Simulation summary

[PET-OMat-S (machine-learned potential)] Pt5S2Se3Te5 (P3m1), neutral tellurium vacancy (V_Te) (site 1 of 5), 60-atom host supercell, chemical potentials taken from the elemental phases (remark: doubtful: it includes the strain energy of another functional's geometry): ΔEf = 1.76 eV
[PBEsol] Ba3ScHf2O9 (P-3m1), neutral O vacancy (next to 1 Hf and 1 Sc), 30-atom cell: DOS near EF (about ±0.4 eV) = 0.000 states/eV per atom
[r2SCAN+rVV10] ZrPt2Se5Te (Cm), 2D form, 2L (remark: doubtful): ionization potential (IP) = 5.23 eV
[r2SCAN] Ni2AgCuIn8 (P422), (110) surface plane, 9.3 Å thick: mean nearest-neighbour distance = 2.704 Å, film thickness (nucleus to nucleus) = 9.064 Å, minimum distance between any two atoms = 2.653 Å